formula & case & method & remark & NQCC C_Q for ¹⁷O [MHz] \\
\hline
underdense amorphous InGaZnO₄ of density 4.75 g/cm³ & O atom (bonded to 2 In and 2 Zn; 3.57 Å from the defect) at interstitial H (charge -1; as H on metal; nearest metals In at 1.8 Å, Ga at 2.8 Å, In at 3.1 Å, In at 3.1 Å and Zn at 3.2 Å) & HSE06 on r²SCAN geometries & such values missed their lab check; a learned potential made the glass; usually not the lowest form at this charge; the sign means little, as η is near 1 & 1.54 \\